SrSc₂MgAu₄ (R-3m) / r2SCAN / volume 21.9 Å³/atom